Simulation summary

| Formula | Space group | Functional | Result |
|---|---|---|---|
| ClTeTl$_3$ | C2/m | DFT (r2SCAN) | harmonic average of the effective mass of holes over crystal directions 0.875 m₀ |
| TiW$_2$ | Cmmm | DFT (r2SCAN) | D$_{calc}$ 14.52 g/cm3; average nearest-neighbor distance 2.726 Å; a-axis lattice constant 4.480 Å; unit-cell parameter b 13.47 Å; c-axis lattice parameter 3.149 Å; ⟨d$_{NN}$⟩ (Ti site, 8-fold coordination) 2.748 Å |